Computed values

formula	space group	theory	result
rhombohedral Na₄Pd₃O₈	R-3m, rhombohedral	HSE	calculated minimum direct band gap 2.62 eV; calculated Eg^SOC 2.63 eV
Sc2Co2Ge	Immm	r²SCAN	average Bader volume per Sc atom 11.2 Å3; average Bader volume per Co atom 17.7 Å3; average Bader volume per Ge atom 20.9 Å3